Computed values

When Zr6Cu5Zn [Immm] is calculated with DFT (r2SCAN), the N(E_F) is 0.53 per eV per atom.

We ran DFT (r2SCAN) on Ag6ZnAl3 [P2_1/m] and found that its N(E_F) is 0.28 per eV per atom.

We ran DFT (r2SCAN) on FePd8Ag2 [C2/m] and found that its N(E_F) is 0.63 per eV per atom.

When Zr2VRh5 [Pbam] is calculated with DFT (r2SCAN), the N(E_F) is 0.54 per eV per atom.

When Zr6C4As [Cmcm] is calculated with DFT (r2SCAN), the N(E_F) is 0.18 per eV per atom.

We ran DFT (r2SCAN) on CaRh3Ga2 [P6/mmm] and found that its N(E_F) is 0.50 per eV per atom.

We ran DFT (r2SCAN) on Ca12PdZn6 [Im-3] and found that its N(E_F) is 0.83 per eV per atom.

When Ti3AsN2 [P63/mmc] is calculated with DFT (r2SCAN), the N(E_F) is 0.59 per eV per atom.

When Mn5PdPt6 [Immm] is calculated with DFT (r2SCAN), the N(E_F) is 0.39 per eV per atom.

When LaPd4Ga8 [I4/mmm] is calculated with DFT (r2SCAN), the N(E_F) is 0.31 per eV per atom.

We ran DFT (r2SCAN) on ScCu2Zn [P6_3/mmc] and found that its N(E_F) is 0.61 per eV per atom.

We ran DFT (r2SCAN) on Ni5PtAl6 [Cmmm] and found that its N(E_F) is 0.38 per eV per atom.

We ran DFT (r2SCAN) on Y2Pd3Ga5 [Cmc2_1] and found that its N(E_F) is 0.38 per eV per atom.

When HfCuAl [P-62m] is calculated with DFT (r2SCAN), the N(E_F) is 0.28 per eV per atom.

We ran DFT (r2SCAN) on Mn3Pt4Cu [Pmmm] and found that its N(E_F) is 0.23 per eV per atom.

When In2RhS4 [Imma] is calculated with DFT (r2SCAN), the N(E_F) is 0.29 per eV per atom.

We ran DFT (r2SCAN) on Sc3Mg2Rh [Cmmm] and found that its N(E_F) is 0.61 per eV per atom.

We ran DFT (r2SCAN) on CoNi [Pmma] and found that its N(E_F) is 0.55 per eV per atom.

We ran DFT (r2SCAN) on La6CuAu5 [Immm] and found that its N(E_F) is 0.83 per eV per atom.

When Ba2Si [P-62m] is calculated with DFT (r2SCAN), the N(E_F) is 0.020 per eV per atom.

We ran DFT (r2SCAN) on TaNb2Zn [P4mm] and found that its N(E_F) is 0.83 per eV per atom.

We ran DFT (r2SCAN) on CoZnGe [P4_2/mmc] and found that its N(E_F) is 0.53 per eV per atom.

When Sc5W2C7 [Cmmm] is calculated with DFT (r2SCAN), the N(E_F) is 0.20 per eV per atom.

We ran DFT (r2SCAN) on Cr6RuSi [Pm-3] and found that its N(E_F) is 0.20 per eV per atom.